DFT results

Ca$_2$Ni$_2$Ga (space group Immm, No. 71) / r2SCAN / absorption cross section per unit volume of a small sphere in water from 400 to 700 nm: 22 μm²/μm³ / absorption cross section per unit volume of a small sphere in water from 700 to 1350 nm: 6.5 μm²/μm³
Ba4Se2BrCl (space group P2/m) / r2SCAN+rVV10 / absorption cross section per unit volume of a small sphere in water from 400 to 700 nm: 5.3 μm²/μm³ / absorption cross section per unit volume of a small sphere in water from 700 to 1350 nm: 47 μm²/μm³
SrAuBi (space group P63/mmc) / r2SCAN+rVV10 / absorption cross section per unit volume of a small sphere in water from 400 to 700 nm: 14 μm²/μm³ / absorption cross section per unit volume of a small sphere in water from 700 to 1350 nm: 2.1 μm²/μm³
Mg$_5$Au$_2$ (space group C2/c, No. 15) / r2SCAN / absorption cross section per unit volume of a small sphere in water from 400 to 700 nm: 13 μm²/μm³ / absorption cross section per unit volume of a small sphere in water from 700 to 1350 nm: 2.3 μm²/μm³
BaMg2Pd3 (space group P6/mmm) / r2SCAN / absorption cross section per unit volume of a small sphere in water from 400 to 700 nm: 26 μm²/μm³ / absorption cross section per unit volume of a small sphere in water from 700 to 1350 nm: 4.3 μm²/μm³
Ru4PdAl5 (space group P4/mmm) / r2SCAN / absorption cross section per unit volume of a small sphere in water from 400 to 700 nm: 23 μm²/μm³ / absorption cross section per unit volume of a small sphere in water from 700 to 1350 nm: 7.6 μm²/μm³
L10 NiCu / r2SCAN / absorption cross section per unit volume of a small sphere in water from 400 to 700 nm: 18 μm²/μm³ / absorption cross section per unit volume of a small sphere in water from 700 to 1350 nm: 4.8 μm²/μm³
Ru2WGa (space group Fm-3m) / r2SCAN / absorption cross section per unit volume of a small sphere in water from 400 to 700 nm: 4.5 μm²/μm³ / absorption cross section per unit volume of a small sphere in water from 700 to 1350 nm: 3.7 μm²/μm³
Sr$_2$Pd$_6$AlAs (space group R$\bar{3}$m, No. 166) / r2SCAN / absorption cross section per unit volume of a small sphere in water from 400 to 700 nm: 21 μm²/μm³ / absorption cross section per unit volume of a small sphere in water from 700 to 1350 nm: 5.0 μm²/μm³
ScCr$_2$Al$_4$ (space group I4/mmm, No. 139) / r2SCAN / absorption cross section per unit volume of a small sphere in water from 400 to 700 nm: 11 μm²/μm³ / absorption cross section per unit volume of a small sphere in water from 700 to 1350 nm: 4.2 μm²/μm³
ScNi$_5$Al$_2$ (space group I4/mmm, No. 139) / r2SCAN / absorption cross section per unit volume of a small sphere in water from 400 to 700 nm: 14 μm²/μm³ / absorption cross section per unit volume of a small sphere in water from 700 to 1350 nm: 4.4 μm²/μm³
MgRhAg$_2$ (space group P4/mmm, No. 123) / r2SCAN / absorption cross section per unit volume of a small sphere in water from 400 to 700 nm: 17 μm²/μm³ / absorption cross section per unit volume of a small sphere in water from 700 to 1350 nm: 6.3 μm²/μm³
FeNi3 (space group I4/mmm) / r2SCAN / absorption cross section per unit volume of a small sphere in water from 400 to 700 nm: 11 μm²/μm³ / absorption cross section per unit volume of a small sphere in water from 700 to 1350 nm: 4.4 μm²/μm³
IrPtSi$_2$ (space group Pmc2$_1$, No. 26) / r2SCAN / absorption cross section per unit volume of a small sphere in water from 400 to 700 nm: 7.8 μm²/μm³ / absorption cross section per unit volume of a small sphere in water from 700 to 1350 nm: 5.7 μm²/μm³
Pd3Au3InAl2 (space group P-62m) / r2SCAN / absorption cross section per unit volume of a small sphere in water from 400 to 700 nm: 21 μm²/μm³ / absorption cross section per unit volume of a small sphere in water from 700 to 1350 nm: 4.7 μm²/μm³
BaBi(CO$_3$)$_2$ (space group C2/c, No. 15) / r2SCAN / absorption cross section per unit volume of a small sphere in water from 400 to 700 nm: 8.7 μm²/μm³ / absorption cross section per unit volume of a small sphere in water from 700 to 1350 nm: 19 μm²/μm³
HfRhP (space group Pnma, No. 62) / r2SCAN / absorption cross section per unit volume of a small sphere in water from 400 to 700 nm: 11 μm²/μm³ / absorption cross section per unit volume of a small sphere in water from 700 to 1350 nm: 2.4 μm²/μm³
Y2ScS3 (space group P-3m1) / r2SCAN / absorption cross section per unit volume of a small sphere in water from 400 to 700 nm: 65 μm²/μm³ / absorption cross section per unit volume of a small sphere in water from 700 to 1350 nm: 2.6 μm²/μm³
V$_3$Cr$_4$Mn (space group P4/mmm, No. 123) / r2SCAN / absorption cross section per unit volume of a small sphere in water from 400 to 700 nm: 7.4 μm²/μm³ / absorption cross section per unit volume of a small sphere in water from 700 to 1350 nm: 5.3 μm²/μm³
YCoP (space group P63/mmc) / r2SCAN / absorption cross section per unit volume of a small sphere in water from 400 to 700 nm: 31 μm²/μm³ / absorption cross section per unit volume of a small sphere in water from 700 to 1350 nm: 5.2 μm²/μm³
LaY$_3$Ga$_4$ (space group P4/mmm, No. 123) / r2SCAN / absorption cross section per unit volume of a small sphere in water from 400 to 700 nm: 13 μm²/μm³ / absorption cross section per unit volume of a small sphere in water from 700 to 1350 nm: 3.2 μm²/μm³
LaPdAl$_5$ (space group P4/mmm, No. 123) / r2SCAN / absorption cross section per unit volume of a small sphere in water from 400 to 700 nm: 12 μm²/μm³ / absorption cross section per unit volume of a small sphere in water from 700 to 1350 nm: 5.3 μm²/μm³
CaLa2SiN (space group P4/mmm) / r2SCAN / absorption cross section per unit volume of a small sphere in water from 400 to 700 nm: 14 μm²/μm³ / absorption cross section per unit volume of a small sphere in water from 700 to 1350 nm: 9.1 μm²/μm³
ZrFe4Au (space group F-43m) / r2SCAN / absorption cross section per unit volume of a small sphere in water from 400 to 700 nm: 15 μm²/μm³ / absorption cross section per unit volume of a small sphere in water from 700 to 1350 nm: 3.8 μm²/μm³
Ca$_2$MgAu$_3$Zn$_4$ (space group P$\bar{4}$m2, No. 115) / r2SCAN / absorption cross section per unit volume of a small sphere in water from 400 to 700 nm: 26 μm²/μm³ / absorption cross section per unit volume of a small sphere in water from 700 to 1350 nm: 3.3 μm²/μm³
Ti$_5$WSn$_2$ (space group I4/mmm, No. 139) / r2SCAN / absorption cross section per unit volume of a small sphere in water from 400 to 700 nm: 11 μm²/μm³ / absorption cross section per unit volume of a small sphere in water from 700 to 1350 nm: 4.7 μm²/μm³
rhombohedral Sr₂CoReO₆ (space group No. 148) / r2SCAN+U / absorption cross section per unit volume of a small sphere in water from 400 to 700 nm: 6.7 μm²/μm³ / absorption cross section per unit volume of a small sphere in water from 700 to 1350 nm: 0.53 μm²/μm³
CuZn7 (space group Fm-3m) / r2SCAN / absorption cross section per unit volume of a small sphere in water from 400 to 700 nm: 7.1 μm²/μm³ / absorption cross section per unit volume of a small sphere in water from 700 to 1350 nm: 1.1 μm²/μm³
Sr$_2$AlSi (space group Amm2, No. 38) / r2SCAN / absorption cross section per unit volume of a small sphere in water from 400 to 700 nm: 17 μm²/μm³ / absorption cross section per unit volume of a small sphere in water from 700 to 1350 nm: 5.1 μm²/μm³
Sr$_2$PdPt$_2$ (space group Immm, No. 71) / r2SCAN / absorption cross section per unit volume of a small sphere in water from 400 to 700 nm: 17 μm²/μm³ / absorption cross section per unit volume of a small sphere in water from 700 to 1350 nm: 6.5 μm²/μm³
ZnSc$_6$Se$_5$ (space group C2/m, No. 12) / r2SCAN / absorption cross section per unit volume of a small sphere in water from 400 to 700 nm: 27 μm²/μm³ / absorption cross section per unit volume of a small sphere in water from 700 to 1350 nm: 9.0 μm²/μm³
La$_8$RhCu$_2$ (space group C2/m, No. 12) / r2SCAN / absorption cross section per unit volume of a small sphere in water from 400 to 700 nm: 17 μm²/μm³ / absorption cross section per unit volume of a small sphere in water from 700 to 1350 nm: 3.8 μm²/μm³